Computed values

triclinic C2H8ClN5O [P-1] by r²SCAN+rVV10 → elastic constant C44 4.6 GPa, elastic constant C55 8.1 GPa, elastic constant C66 1.3 GPa, elastic constant C14 1.5 GPa, elastic constant C15 5.3 GPa, elastic constant C16 1.3 GPa